[MACE-MPA-0 (machine-learned potential)] In3PAsSb (space group Imm2, orthorhombic), (010) surface plane, d_slab = 6.5 Å: surface energy = 0.4 J/m²
[r2SCAN] YSc4N5 (space group I4/m, tetragonal), (001) surface plane, d_slab = 4.6 Å: surface energy = 1.2 J/m²